Simulation summary

Q: What does transition-state theory on optB88-vdW//r2SCAN+rVV10 give for the reaction SiH3Cl → SiH3* + Cl* on amorphous HfO2 surface with an OH density of 6.7 nm⁻² (10 Pa gas pressure, 1.19 nm² cell) (remark: r2SCAN+rVV10 missed its lab check on sticking probabilities; a lower path may exist; an adduct forms first, over the path's highest saddle; one patch of a glass that a learned potential made; other bonds change too; the product can fall back, so it assumes a further step that takes 1 s)?
A: The log10 of the site-normalized net reaction rate in s⁻¹ at 150 °C, with competing channels neglected is 2.7, the log10 of the site-normalized net reaction rate in s⁻¹ at 250 °C, with competing channels neglected is -0.2, the log10 of the site-normalized net reaction rate in s⁻¹ at 350 °C, with competing channels neglected is -2.2 and the log10 of the site-normalized net reaction rate in s⁻¹ at 450 °C, with competing channels neglected is -3.6.

Q: What does transition-state theory on r2SCAN+rVV10 give for the reaction Hf(NMe2)4 → Hf(NMe2)3* + NMe2* (Hf(NMe2)4 = tetrakis(dimethylamido)hafnium) at a full inhibitor layer of aniline (bound by aniline → C6H6N* + ½ H2; 3.7 per nm²), less one molecule per cell, on bare Cu(110) (1.08 nm² cell, gas at 10 Pa) (remark: not checked against measurements; the product can fall back, so it assumes a further step that takes 1 s; with estimated vibrations)?
A: The log10 of the site-normalized net reaction rate in s⁻¹ at 150 °C, with competing channels neglected is -7.1, the log10 of the site-normalized net reaction rate in s⁻¹ at 250 °C, with competing channels neglected is -8.7 and the log10 of the site-normalized net reaction rate in s⁻¹ at 350 °C, with competing channels neglected is -10.3.

Task: estimate the transition-state theory on rev-vdW-DF2//r2SCAN+rVV10 result for the reaction MoO2Cl2 → MoOCl2* + O* at a full inhibitor layer of aniline (bound by aniline → C6H6N* + ½ H2; 3.3 per nm²) on bare Ru(10-10) slab (10 Pa gas pressure, 0.92 nm² cell) (remark: not checked against measurements; an unconfirmed saddle; its electronic state is in doubt; r2SCAN+rVV10's magnetism here may be an artefact; the inhibitors move aside, over an unknown barrier; the product can fall back, so it assumes a further step that takes 1 s; with estimated vibrations).
Answer: log10 of the site-normalized net reaction rate in s⁻¹ at 250 °C, with competing channels neglected -1.6, log10 of the site-normalized net reaction rate in s⁻¹ at 400 °C, with competing channels neglected -4.3 and log10 of the site-normalized net reaction rate in s⁻¹ at 550 °C, with competing channels neglected -5.9

Q: What does transition-state theory on r2SCAN+rVV10 give for the reaction [C6H5N]H* + Hf(NMe2)4 → [C6H5N]Hf(NMe2)3* + HNMe2 (Hf(NMe2)4 = tetrakis(dimethylamido)hafnium) at a full inhibitor layer of aniline (bound by aniline → C6H6N* + ½ H2; 3.9 per nm²) on bare cubic TaN(100), distorted (10 Pa gas pressure, 1.54 nm² cell) (remark: not checked against measurements; from a constrained structure, not a true saddle; its electronic state is in doubt; the final products' energy is unknown; the ideal slab's distortion is peculiar to this cell; with estimated vibrations)?
A: The log10 of the site-normalized net reaction rate in s⁻¹ at 150 °C, with competing channels neglected is -51.5, the log10 of the site-normalized net reaction rate in s⁻¹ at 250 °C, with competing channels neglected is -43.4 and the log10 of the site-normalized net reaction rate in s⁻¹ at 350 °C, with competing channels neglected is -37.8.